[rev-vdW-DF2//r2SCAN+rVV10] CH₃F on the (101) face of low-cristobalite SiO₂ bearing 4.9 single silanol groups per nm², adsorbed without dissociation, 0.61/nm² (remark: the same calculation in r2SCAN+rVV10 missed its lab check): Ead (negative values indicate attraction to the surface) = -0.36 eV